Simulation summary

| formula | symmetry | functional | bulk modulus [GPa] |
|---|---|---|---|
| Ir-Cu-Al compound IrCuAl4 | I422 | SevenNet-0 (machine-learned potential) | 110 |
| Si3As4 | P-43m | revPBE+D3(BJ) | 68 |